180° domain wall on the (21-30) plane in wurtzite ZnSe, an IDB* with a kink every 2½ cells, whose step moves those kinks, at +3% biaxial strain across the polar axis | r2SCAN meta-GGA (remark: not checked against measurements) | wall energy: 117.1 mJ/m² | barrier for the whole wall to move one step: 70.1 mJ/m² | change in polarization across the wall: 108.8 μC/cm²
interstitial Cl in amorphous In-Ga-Zn oxide (In:Ga:Zn = 1:1:2), charge -1, as a chloride ion, with Cl bonded to Zn at 2.46 Å, Zn at 2.56 Å, Zn at 2.61 Å, In at 2.72 Å | r2SCAN meta-GGA (remark: a learned potential made the glass) | highest harmonic wavenumber of the defect's atoms, with the host held: 255 cm-1 | Bader charge of that Cl: -0.69 e